DFT results

Task: estimate the DFT (r2SCAN) result for an O atom (bonded to 2 In and 1 Zn; 3.15 Å from the defect) at an O vacancy holding one H (charge -1; as H on metal; the missing O was bonded to 2 In and 1 Zn; nearest metals In at 1.9 Å, In at 2.0 Å, In at 2.6 Å, Ga at 3.2 Å and Ga at 3.3 Å) in melt-quenched amorphous InGaZnO4 (quench rate 270 K/ps) (remark: such values missed their lab check; a learned potential made the glass; metals trap two of the electrons, and in HSE06 such forms are almost never as stable as charge +1; includes a lasting rearrangement of the glass).
Answer: ¹⁷O C_Q 4.08 MHz and quadrupolar asymmetry parameter ηQ 0.47